| Compound | Theory | Shortest distance to an W atom at the transition state of the lowest-barrier hop [Å] | Perpendicular height at the transition state for the most favourable hop, referenced to the clean surface's highest atom [Å] | q_Bader(TS), lowest-barrier hop [e] | Magnitude of the Hirshfeld atomic spin population N↑ − N↓ of the adatom at the easiest hop's saddle point [μ_B] |
|---|---|---|---|---|---|
| isolated Al adatom on W(110) under 1.5% biaxial compressive strain | r²SCAN+rVV10 | 2.56 | 2.12 | 0.78 | 0.00 |